Simulation summary

## Ba$_3$W$_2$O$_9$ (R$\bar{3}$c, no. 167)
r2SCAN meta-GGA results
energy of formation: -2.9 eV/atom